Computed values

We ran PBEsol on γ′-tetracobalt nitride (uniaxial strain ε = -2% along [001]) and found that its net magnetization is 1.2 Bohr magnetons per atom. We ran r²SCAN on orthorhombic CuOF [#33] and found that its net magnetization is 0.2 Bohr magnetons per atom. We ran LDA+U on Mn2NiMoO6 [R3] and found that its net magnetization is 1.0 Bohr magnetons per atom. When trigonal Mn2Ga2S5 [#164] (ferromagnetic configuration) is calculated with M06-SX, the net magnetization is 1.1 Bohr magnetons per atom. When Al4MnCu [P4/mmm] (on the lattice of Ti4MnCu) is calculated with r²SCAN (remark: doubtful: the run may have ended in a false, metastable or unconverged electronic or spin state), the net magnetization is 0.0 Bohr magnetons per atom. We ran r²SCAN on tetragonal CsRbIrCl4Br2 [#119] (+1.2% isotropic strain within the (001) plane) and found that its net magnetization is 0.1 Bohr magnetons per atom. We ran MS0 on rhombohedral TaWCo9Cu [#160] and found that its net magnetization is 0.8 Bohr magnetons per atom. When tetragonal GdCoPb5 [#123] (-1% isotropic strain within the (001) plane) is calculated with PBEsol, the net magnetization is 1.1 Bohr magnetons per atom.